Simulation summary

Formula & Case & Functional & Remark & Result \\
\hline
SiO2 on Si0.75Ge0.25(001) strained to Si & Si dangling bond (backed by two Si and one Ge, a centre of the Pb family) near the interface, 0.9 Å into the Si0.75Ge0.25 from interface 1, total charge 0, reaction: Si-H → bare Si + H in a nearby bond & RPBE & one path at one site in one model; more than one step, with one saddle converged; the products have a lower arrangement; the same calculation in HSE06 missed its lab check & reverse barrier 0.48 eV \\
[Fe(NH$_{3}$)$_{6}$]2+ in water & octahedral, quintet & ωB97M-V/SMD//B3LYP-D4 with no outer waters & - & HOMO energy -7.996 eV; LUMO energy (may be a diffuse state) 0.743 eV; continuum solvation energy -769.3 kJ/mol; dipole moment (about the center of mass) 0.09 D \\
Al$_{0.67}$Sc$_{0.33}$N (wurtzite), In content 2.08% of cation sites & stress-free, one quasi-random Al31Sc16InN48 cell, uniform polarization reversal through the layered hexagonal structure & r2SCAN meta-GGA & the same calculation in r2SCAN+rVV10 missed its lab check; real films switch at far lower fields & intrinsic coercive field from the path's steepest slope (forward) 13.7 MV/cm; intrinsic coercive field from the path's steepest slope (backward) 13.7 MV/cm \\
F-terminated Ge(100)-(2×1) (one F per dimer atom) & etch step (*Ge)2(*GeF)GeF + HF(g) → (*Ge)(*GeF)GeF2 + *GeH (HF breaking the Ge-Ge back bond), 1.28 nm² cell & HSE06-D3(BJ)//r2SCAN+rVV10 with a ωB97M-V cluster correction & not checked against measurements & adsorption energy before reaction (negative if bound) -0.50 eV; reaction energy (from the separated reactants to the product) 0.23 eV \\
gaseous GeH3Et & name: ethylgermane & CCSD(T)//ωB97X-D3(BJ) & not checked against measurements & vertical ionization energy 10.64 eV; adiabatic ionization energy 9.54 eV \\
H-terminated Si(001)-(2×1) & reaction H* + H* → H2(g) (recombinative desorption; both atoms leave one Si atom) with both atoms from the first of two neighbouring top atoms that aren't dimerised (SiH-H and GeH-H), 2.36 nm² cell & ωB97M-V//r2SCAN+rVV10 with a CCSD(T) cluster correction & not checked against measurements; includes a rearrangement after desorption & desorption energy of the gaseous product -0.25 eV \\
Cl⁻ + PtCl⁺ ion-pair channel of gas-phase PtCl$_{2}$ under electron impact & - & ωB97M-V//ωB97X-D3(BJ) & not checked against measurements & thermochemical threshold energy at 0 K 9.32 eV \\
gaseous InH3 & name: indium trihydride & ωB97M-V//ωB97X-D3(BJ) & - & H 1s share of the orbital emptied by vertical ionization 67 %; In 5p share of the orbital emptied by vertical ionization 27 %; root-mean-square radius of the orbital emptied by vertical ionization 1.8 Å \\
single gas-phase pair of neutral Na and Kr atoms & lowest electronic state found, classical scattering by the repulsive part of the potential, by centre-of-mass energy & scalar-relativistic ωB97M-V & not checked against measurements & momentum-transfer cross section (at 100 eV) 3.34 Å²; momentum-transfer cross section (at 300 eV) 1.85 Å²; momentum-transfer cross section (at 1000 eV) 0.906 Å²; momentum-transfer cross section (at 3000 eV) 0.408 Å² \\
amorphous In-Ga-Zn oxide (In:Ga:Zn = 5:1:6) & Zn atom (bonded to 4 O; 2.77 Å from the defect) at interstitial H (charge +1; as a hydroxyl; nearest metals Zn at 2.6 Å, Ga at 2.7 Å, Zn at 2.8 Å, Zn at 2.8 Å and In at 2.9 Å) & r2SCAN meta-GGA & such values missed their lab check; a learned potential made the glass & quadrupole coupling C_Q of ⁶⁷Zn 30.1 MHz; field-gradient asymmetry η 0.56 \\
*SiH(CH$_{3}$)$_{3}$ → *Si(CH$_{3}$)$_{3}$ + *H on Ir(111) predosed with fluorine to 11.6 atoms nm⁻² & 1.03 nm² cell & harmonic transition-state theory on r2SCAN+rVV10//rev-vdW-DF2 & the same calculation in rev-vdW-DF2 missed its lab check on clean surfaces' barriers; an adsorbed state may be short-lived; may be too fast, as any rise to the separated fragments isn't counted & log10 of the forward rate constant in s⁻¹ (200 °C) 13.0; log10 of the forward rate constant in s⁻¹ (300 °C) 13.1; log10 of the forward rate constant in s⁻¹ (400 °C) 12.9 \\
CaZrO$_{3}$ in its perovskite form & (110) film at 0% biaxial strain, space group P-1, pseudocubic axes a ≤ b, single domain at 0 K and fixed strain & DFT (PBEsol) & not checked against measurements & lowest principal static permittivity 30.5; middle principal static permittivity 33.1; highest principal static permittivity 67.3 \\
argutite (GeO$_{2}$) & germanium-site vacancy (VGe), charge -3, spin 1/2, about C1 symmetry, nucleus: Ge with 6 O at 1.86 to 1.92 Å, 1.92 Å from the atom with the most spin & HSE06 hybrid DFT & the isotropic part lacks core polarization & isotropic ⁷³Ge hyperfine coupling a 10.8 MHz; axial ⁷³Ge hyperfine coupling b (A∥ = a + 2b) 0.28 MHz \\
gaseous SeCl(NCO) & name: chloro(isocyanato)selenium & B2GP-PLYP-D3(BJ)//ωB97X-D3(BJ) & not checked against measurements & vertical ionization energy 9.10 eV; adiabatic ionization energy 8.95 eV; vertical electron affinity 0.71 eV; adiabatic electron affinity 2.36 eV; anion vertical detachment energy 3.77 eV \\
CHF$_{3}$ adsorbed on a freestanding graphene sheet & coverage 0.77 per nm², intact & r2SCAN+rVV10 & - & net Bader charge on the adsorbate -0.02 e; work function change on adsorption 0.25 eV \\
gaseous AlH3(NEtMe2) & name: (ethyldimethylamine)trihydridoaluminium (DMEAA) & CCSD(T)//ωB97X-D3(BJ) & not checked against measurements & vertical ionization energy 9.75 eV; adiabatic ionization energy 8.55 eV \\
a-InGaO (In:Ga = 2:1) & Ga atom (neighbours O at 1.84, 1.85 and 1.87 Å; nearest metal Ga at 3.07 Å; 1.89 Å from the defect) with the most spin in its sphere at an O vacancy (charge +1; the missing O was bonded to 2 In and 2 Ga; nearest metals Ga at 1.8 Å, Ga at 1.9 Å, In at 2.6 Å, In at 2.9 Å and Ga at 3.4 Å) & r2SCAN meta-GGA & a learned potential made the glass; this form is never the stable one in HSE06 & net s spin on the atom (in its PAW sphere) 0.084 electrons; net p spin on the atom (in its PAW sphere) 0.099 electrons; net d spin on the atom (in its PAW sphere) 0.010 electrons \\
H interstitial in amorphous In-Ga-Zn-O (In:Ga:Zn = 10:1:1) & 177-atom sample no. 6 & HSE06 + transition-state theory with r2SCAN prefactors & a learned potential made the glass; the activation energy is too high, to judge by measurements & log10 of the defect's diffusivity in cm²/s (charge +1, at 100 °C) -17.7; log10 of the defect's diffusivity in cm²/s (charge +1, at 200 °C) -14.2; log10 of the defect's diffusivity in cm²/s (charge +1, at 300 °C) -11.9; log10 of the defect's diffusivity in cm²/s (charge +1, at 400 °C) -10.4 \\
an adlayer of atomic Br on W(110) & 1.14 nm² cell & optB88-vdW//rev-vdW-DF2 & - & mean formation energy per adsorbate (0.9 per nm², against Br2(g)) -2.62 eV; mean formation energy per adsorbate (2.6 per nm², against Br2(g)) -2.65 eV; mean formation energy per adsorbate (3.5 per nm², against Br2(g)) -2.66 eV; mean formation energy per adsorbate (5.3 per nm², against Br2(g)) -2.59 eV; mean formation energy per adsorbate (7.0 per nm², against Br2(g)) -2.46 eV; mean formation energy per adsorbate (7.9 per nm², against Br2(g)) -2.32 eV \\
gaseous isopropylamine (iPrNH2) & C atom (bonded to H, N and 2 C), isolated molecule & r2SCAN+rVV10 & - & bond length C-H 1.10 Å; bond length C-N 1.47 Å; bond length C-C 1.52 Å \\
clean (2×1)-reconstructed Si$_{0.5}$Ge$_{0.5}$(001) & reaction SiH3CH3(g) → SiH2CH3* + H* (dissociative adsorption) at the two atoms of one dimer (bare Si and bare Si), 2.46 nm² cell & transition-state theory on r2SCAN+rVV10 & this method missed its lab check on barriers; one random arrangement of the alloy & log10 of the rate constant of crossing the barrier in s⁻¹ (from the adsorbed state, 800 °C) 11.1; log10 of the rate constant of crossing the barrier in s⁻¹ (from the adsorbed state, 1000 °C) 11.3 \\
one Br-for-Si substitution 1.4 Å deep in NiSi$_{2}$(111) with Si termination & Br relaxes off the site & BEEF-vdW on rescaled rev-vdW-DF2 geometries & the same calculation in rev-vdW-DF2 missed its lab check on pure metals; metastable, as the impurity lies over 1 eV lower away from the site & substitution energy (Br taken from gaseous HBr minus ½ H2, Si returned to solid Si) 3.17 eV; segregation energy (from the like site 4.6 Å deep, negative if this site is favored) -0.24 eV \\
Ti at the (11$\bar{2}$1)[1$\bar{1}$00] symmetric tilt grain boundary of hcp Ru & one solute atom per 0.84 nm² & DFT (PBEsol) & the same calculation in r2SCAN missed its lab check & segregation energy from a substitutional site in bulk Ru (negative if bound) (most stable site) -0.44 eV \\
reaction Zr(CH3)* → Zr(CH2)* + H* on Si-terminated ZrSi2(021) (axes c < a < b) & - & harmonic transition-state theory on RPBE//rev-vdW-DF2 & the barrier may be too low, as DFT didn't follow the whole path & log10 of the forward rate constant in s⁻¹ (200 °C) -2.2; log10 of the forward rate constant in s⁻¹ (300 °C) 0.1; log10 of the forward rate constant in s⁻¹ (400 °C) 1.7; log10 of the backward rate constant in s⁻¹ (300 °C, per site at unit coverages) 4.4 \\